First-principles data

Compound; Space group; Case; Theory; Result; expt.
MgY; P-6m2; -; PET-OMat-S (machine-learned potential); bulk modulus 36 GPa; MgY (Pm-3m): bulk modulus = 42 GPa (Voigt average from measured stiffnesses)
PtAuSn8; C222; under biaxial strain of +2.4% in the (010) plane; PBE; "longest distance from Au to its first shell of neighbours 2.969 Å; strain normal to the (010) plane -1.599 %"; -
Rb4FeGe2O7; P-1; -; r2SCAN; net moment 0.29 μB per atom; -
ordered ScIn0.5Al0.5O3; R3; under biaxial strain of +2% in the (0001) plane; PBE; "hole mass (harmonic mean over directions) 1.195 m_e; energy relative to the unstrained cell 9.899 meV/atom; mean in-plane stress, positive in tension 7.104 GPa"; -
NbWMo2S8; Pmm2; -; rev-vdW-DF2; longest distance from Nb to its first shell of neighbours 2.456 Å; -
BaSnTi2O6; Pmm2; -; MACE-MPA-0 (machine-learned potential); volume 15.2 Å³ per atom; -
La3GeN3O2; Fmm2; -; HSE06@PBE; calculated band gap 3.29 eV; -
MgCoGe2N4; Cm; -; LDA; net moment 0.27 μB per atom; -
CuPt-ordered Ga2AsSb; R3m; -; PBE; volume 26.9 Å³ per atom; -
IrPtGeSi; Pm; under biaxial strain of +1.5% in the (001) plane; PBE; volume 15.9 Å³ per atom; -
hexagonal MoP; -; -; PBE; "elastic constant C13 149.0 GPa; elastic constant C33 490.9 GPa; elastic constant C44 169.4 GPa"; -
Sb2Te2Se; -; 2D form, +2% in-plane biaxial strain; PBEsol; ionization potential 5.06 eV; -